O at the bcc Mo Σ19(116)[1-10] STGB, 1.63 solutes per nm² of boundary by r²SCAN (remark: this method missed its lab check) -> E_seg at the most stable site (reference: most stable site in bulk Mo, negative = bound) -2.74 eV